r2SCAN gives an O atom (bonded to 1 Ga and 3 Zn; 2.71 Å from the defect) at an O vacancy (charge 0; the missing O was bonded to 1 In, 1 Ga and 2 Zn; nearest metals Ga at 1.5 Å, Zn at 1.7 Å, In at 2.3 Å, Zn at 2.6 Å and Zn at 3.3 Å) in amorphous InGaZnO4 (remark: not checked against measurements; a learned potential made the glass; with the core hole its sign may differ) an O 1s XPS binding energy shift (initial-state approximation) referenced to the mean of all O sites in the defect-free film of 0.20 eV and a defect-induced initial-state shift in the O 1s binding energy of the same atom of 0.03 eV.